DFT results

SiO<sub>2</sub>/Si(001) interface (model 3), Si dangling bond (backed by three Si, a model of the Pb1 centre) near the interface, 1.0 Å into the Si from interface 1, total charge 0, reaction: Si• + H2 → Si-H + H by hybrid DFT (HSE06) (remark: one path at one site in one model; this method missed its lab check) → E<sub>a</sub> (forward) 1.22 eV, reverse energy barrier 0.15 eV, E<sub>FS</sub> − E<sub>IS</sub> 1.07 eV
amorphous sp²-BN, one Ar atom, most favorable site in one cell, center to nearest glass atom 2.85 Å before insertion, shortest contact after insertion 3.09 Å for Ar–B by r²SCAN on r²SCAN+rVV10 geometries (remark: not checked against measurements; the glass is a bond-switching model; bonds of the glass change; counted from a lower form of the glass) → solution energy (relative to the free gas, negative if bound) 0.04 eV